First-principles data

sX-LDA gives $\mathrm{Sb_{Hf}}$ (next to 6 S) in a sheet of Hf$_2$TiS$_5$Se (Sb doping level: 16.7%) (remark: doubtful) a net spin magnetic moment per cell of 1 Bohr magnetons.
DFT-LDA gives a (100) slab of CaB$_2$C$_2$ in I4/mcm, tetragonal (8.0 Å thick) an E$_{vac}$ − E$_{VBM}$ of 5.34 eV.
r2SCAN meta-GGA gives a neutral Al-on-Ru antisite (next to 9 Al, 4 Cu and 1 Ru) in Ru3CuAl6 in Amm2 (30-atom cell) a N(E) within ~0.4 eV of E$_F$ of 0.249 states/eV per atom.
r2SCAN+D3(BJ) predicts that Ag$_6$InGa$_8$ in R$\bar{3}$, rhombohedral (remark: doubtful) has a N(E) within ~0.4 eV of E$_F$ of 0.257 states/eV per atom.
BEEF-vdW gives $\mathrm{Ti_{Ta}}$ in TaNb$_2$AlB$_8$ in P6/mmm, hexagonal (substitution level 1/4) a ΔE$_{sub}$ of -1.44 eV.
HSE06 hybrid DFT gives $\mathrm{v_{Zn}}^{×}$ (5-fold site) in Ca$_2$Zn$_3$Ga$_4$Si in P$\bar{4}$m2, tetragonal (supercell of 30 atoms) a N(E) within ~0.4 eV of E$_F$ of 0.245 states/eV per atom.
PBEsol+DMFT predicts that WRh$_2$Co in Amm2, orthorhombic has a highest long-lived on-site d-electron moment in the paramagnetic (PM) phase of 0.358 Bohr magnetons and a highest instantaneous on-site magnetic moment of the d electrons of 1.515 Bohr magnetons.
HSE06 hybrid DFT gives $\mathrm{S_{Br}}$ in H$_6$AlO$_4$Br in C2/c, monoclinic (substitution level 1/4) a unit-cell edge length a of 9.038 Å, a lattice parameter b of 13.37 Å, a c of 5.185 Å, a doped-site bond distance d$_{avg}$, averaged over the 6 nearest neighbours of 2.390 Å and a change in average atomic volume of -1.367 %.